Calculated properties

Q: What does r2SCAN on HSE06 geometries give for Os on Zn's site in wurtzite ZnO in P63mc (charge +1, spin 3/2, about Cs symmetry, nucleus: Zn with 4 O at 1.95 to 1.97 Å, 3.53 Å from the atom with the most spin, mean of 2 alike) (remark: the ground state is unsure)?
A: The ⁶⁷Zn quadrupolar coupling constant CQ is -3.18 MHz and the spin-up minus spin-down electron count in the atom's Voronoi cell is 0.010 electrons.

Q: What does r2SCAN+rVV10 give for a bilayer of α-In2Se3-type In2S3 (fourfold side up) on α-In2Se3-type In2S3 (fourfold side down) in AbBcA AcBbA stacking (compressed along the stacking direction at 8 GPa, stacking written bottom first, anions in caps) (remark: not checked against measurements; a layer's own planes slip at some shifts, so it may keep its form only by symmetry)?
A: The energy (enthalpy) relative to AbBcA BaCcB stacking is 576.37 meV per unit cell and the vertical distance between the nearest atomic planes of adjacent layers is 3.101 Å.

Q: What does r2SCAN on HSE06 geometries give for Y on La's site next to Y on La's site in hexagonal La2O3 in P-3m1 (charge -1, spin 1/2, about C1 symmetry, nucleus: La with 7 O at 2.36 to 2.89 Å, 3.73 Å from the atom with the most spin) (remark: the defect's images may have set the spin's place)?
A: The spin-up minus spin-down electron count in the atom's Voronoi cell is 0.064 electrons.

Q: What does LAK with a full core hole on r2SCAN geometries give for an O atom (neighbours Ga at 1.83 Å (which has 4 O), Ga at 1.88 Å (4 O), Zn at 1.97 Å (5 O)) in amorphous Ga-Zn oxide (Ga:Zn = 1:1) (defect-free, quenched sample 7, 1 eV broadening, energy scale calibrated to ZnO's measured peak) (remark: such values missed their lab check; a learned potential made the glass)?
A: The O K-edge XANES onset energy at σ = 0.25 Mb is 532.54 eV, the center of gravity of the O K-edge absorption from 528 to 548 eV is 538.74 eV, the photon energy of the 1st of 3 absorption maxima at the oxygen K edge is 534.7 eV, the O K-edge absorption peak energy (2nd of 3 peaks) is 538.1 eV and the energy of the 3rd of 3 peaks in the O K-edge XAS spectrum is 546.2 eV.

Q: What does r2SCAN meta-GGA give for an In atom (neighbours O at 2.06, 2.07, 2.12, 2.28 and 2.51 Å; nearest metal Ga at 2.90 Å; 4.53 Å from the defect) at an O vacancy with one H 2.9 Å away (charge 0; as H on metal; the missing O was bonded to 3 In; the metals nearest to the vacant site are In at 2.1 Å, In at 2.5 Å, In at 2.6 Å, Ga at 2.7 Å and Ga at 3.1 Å) in amorphous oxide with a metal composition of In:Ga:Zn = 2:1:3 (remark: not checked against measurements; a learned potential made the glass; the structure isn't a minimum in HSE06; it may ionize in a larger cell; this method's Ga and In couplings were 30 to 70% too small in two measured radicals; the isotropic part lacks core polarization; this form is never the stable one in HSE06)?
A: The ¹¹⁵In isotropic hyperfine coupling constant is 97.5 MHz, the ¹¹⁵In HFCC (smallest-magnitude principal component) is 96.9 MHz, the ¹¹⁵In A-tensor principal value (middle by absolute value) is 97.0 MHz and the principal ¹¹⁵In hyperfine coupling constant of greatest magnitude is 98.7 MHz.

Q: What does r2SCAN meta-GGA give for an O atom (bonded to 3 In and 1 Ga; to 3 In without the defect; 3.20 Å from the defect) at interstitial H (charge -1; as a hydroxyl; nearest metals In at 2.6 Å, In at 2.6 Å, In at 2.9 Å, In at 3.2 Å and In at 3.5 Å) in amorphous In-Ga-O with In:Ga = 3:1 (remark: such values missed their lab check; a learned potential made the glass; metals trap two of the electrons, and in HSE06 such forms are almost never as stable as charge +1)?
A: The electric quadrupole coupling constant C_Q of the O-17 nucleus is 2.44 MHz and the EFG asymmetry parameter η is 0.77.

Task: estimate the transition-state theory on RPBE with r2SCAN+rVV10's prefactor result for a single Al adatom at an A step (with a square microfacet) of Zn(0001) (remark: the same calculation in r2SCAN+rVV10 missed its lab check on barriers; the adatom is metastable, as it's lower once it enters or rearranges the surface).
Answer: hopping rate per path for step descent at 25 °C 8.4e+09 s⁻¹, hopping rate per path for step descent at 100 °C 2.5e+10 s⁻¹ and hopping rate per path for step descent at 250 °C 8.9e+10 s⁻¹

Task: estimate the BEEF-vdW on rev-vdW-DF2 geometries result for an ordered monolayer of the phosphonic acid C7H9O3P (R-PO(OH)2 → RPO3H* + H*, R = benzyl, H* on a surface anion) on bare AlN(10-10) (2.59 molecules per nm², 2 per cell) (remark: not checked against measurements; protons moved, so the layer isn't quite the equation's product).
Answer: per-molecule reaction energy ΔEr (from the uncoated surface and gaseous reactant, ΔEr < 0 favorable) -6.47 eV

Q: What does ωB97M-V//ωB97X-D3(BJ) give for the addition RuO4(g) + H2S(g) → RuO3(OH)(SH)(g) (remark: not checked against measurements; a species has a lower, rearranged form; a ground state's spin is unsure)?
A: The heat of reaction ΔH at 298 K is 56.7 kJ/mol, the Gibbs free energy of the products relative to the reactants at 100 °C and 1 bar is 105.6 kJ/mol, the Gibbs free energy of the products relative to the reactants at 200 °C and 1 bar is 118.5 kJ/mol, the Gibbs free energy of the products relative to the reactants at 300 °C and 1 bar is 131.1 kJ/mol and the Gibbs free energy of the products relative to the reactants at 400 °C and 1 bar is 143.5 kJ/mol.

Q: What does HSE06 hybrid DFT give for interstitial H in the near-interface region of the SiO2/GaN(1-100) system (5.3 Å into the GaN layer from interface 1, coordination 1 N (q = +1) and 3 Ga (q = -1)) (remark: one site in one model; a metastable level; this method missed its lab check; includes rebonding)?
A: The vertical CTL from q = 0 to q = -1 with respect to the GaN VBM is 2.99 eV, the E_rel (q: 0 → -1, after the vertical transition) is 1.07 eV, the vertical CTL from q = -1 to q = 0 with respect to the GaN VBM is 1.06 eV, the E_rel (q: -1 → 0, after the vertical transition) is 0.86 eV and the mass-weighted distortion ΔQ (0/-1) is 2.1 amu^½ Å.

Task: estimate the rev-vdW-DF2 result for the splitting of surface-bound HCN into surface-bound CN and H on the Al/Co-terminated (110) face of CoAl already carrying 14.3 adsorbed aluminum atoms per square nanometer (cell cross-section 0.91 nm^2).
Answer: carbon-hydrogen distance in the activated complex (bond being broken) 1.52 Å, transition-state imaginary-mode wavenumber with immobile slab atoms, sign dropped 749 1/cm and ΔE_ZPE‡ for the forward reaction -0.18 eV

Task: estimate the PBEsol on r2SCAN geometries result for Au on C's site in ZrC in Fm-3m (remark: not checked against measurements).
Answer: solution energy of Au relative to bulk Au and diamond 3.72 eV

Task: estimate the rev-vdW-DF2//r2SCAN+rVV10 result for XeF2 adsorbed on Si(100)-(2×1), with one NH2 and one H on each dimer, and every NH2 on the same side of the row (coverage 0.85 per nm², reacted: split into Xe (unbound) and 2 × F (on Si), 2 Xe-F bonds opened) (remark: not checked against measurements; other products may be lower).
Answer: E_ads for reactive adsorption from the gas phase (negative if exothermic) -6.41 eV

Task: estimate the r2SCAN+rVV10 result for the reaction H* → H(g) (desorption of a radical) at a surface In atom on H-covered (0001) surface of InN (three out of four top-layer atoms carry H, 1.30 nm² simulation cell).
Answer: H–In bond length before bond breaking 1.73 Å

Task: estimate the HSE06 hybrid DFT result for a Sc-on-Hf substitution in monoclinic hafnium(IV) oxide (charge +1, spin 1, about C1 symmetry, nucleus: O with 3 Hf at 2.04 to 2.21 Å, 2.64 Å from the atom with the most spin) (remark: a lower, rearranged state exists).
Answer: oxygen-17 hyperfine interaction tensor eigenvalue closest to zero -0.64 MHz, intermediate-magnitude principal value of the ¹⁷O hyperfine tensor -1.55 MHz, principal component of A(¹⁷O) with the largest absolute value -20.6 MHz and core-polarisation term of the isotropic ¹⁷O HFCC 5.71 MHz

Q: What does r2SCAN meta-GGA give for an O atom (bonded to 3 In; 3.46 Å from the defect) at interstitial H (charge +1; as a hydroxyl; nearest metals In at 2.6 Å, In at 2.7 Å, In at 3.1 Å, In at 3.3 Å and In at 3.4 Å) in amorphous In2O3 (remark: not checked against measurements; a learned potential made the glass; includes a lasting rearrangement of the glass; without the cell's charged background, about 0.2 eV higher per unit of positive charge; with the core hole its sign may differ)?
A: The initial-state O 1s core-level shift (CLS) from the mean O binding energy in the defect-free film is -0.16 eV and the O 1s BE shift (initial state only, same atom, defective minus pristine) is -0.08 eV.